First-principles data

Task: estimate the rev-vdW-DF2 result for the band of the O-H stretch of hydrogen-bonded OH bonded to Si (one mode per cell) at the reacting site after the step O-MoOCl3* + H2O → O-MoOCl2(OH)* + HCl (earlier: MoOCl4 binds at O-H and loses Cl as HCl) on alpha-cristobalite SiO₂ (101) surface carrying 4.9 × 10¹⁴ single silanols/cm² (simulation cell of 1.6 nm²) (remark: not checked against measurements; the product may have lower forms).
Answer: infrared band strength per cell for out-of-plane polarisation 270 km/mol